Calculated properties

According to PBEsol (partly with r2SCAN force constants) + T-matrix and Boltzmann transport, W on Ga's site in β-Ga2O3 [C2/m] (octahedral Ga site, charge +2, 1 unpaired electron, no free-carrier scattering, 1e20 defects/cm³) (remark: the same calculation in r2SCAN missed its lab check on dopants that give free carriers; the defect's scattering is probably a little low; leaves out scattering by the defect's spin or reorientation; the longest shear waves are probably too slow) has a ⟨τph-def⁻¹⟩ at 1 THz of 0.74 ns⁻¹.